Formula  Symmetry  System  Theory  Remark  E_form [eV]
CdMgS2  P3m1, no. 156  neutral Mg monovacancy (site 1 of 3), pure-element reservoirs, 48-atom supercell  BEEF-vdW  doubtful: it includes the strain energy of another functional's geometry  5.8
Nb2PdS2Se4  C2/m, no. 12  neutral interstitial O atom, pure-element reservoirs, 27-atom supercell  r²SCAN  doubtful: it includes the strain energy of another functional's geometry  -0.3
InSb4Te7  P-3m1, no. 164  neutral interstitial B atom, pure-element reservoirs, 36-atom supercell  PET-MAD-S 1.6 (machine-learned potential)  doubtful: it includes the strain energy of another functional's geometry  2.5
CaSn3Se4  Cmmm  neutral Sn-on-Se antisite (next to 1 Ca and 5 Sn), 32-atom cell, from the pure elements  PBEsol  -  2.2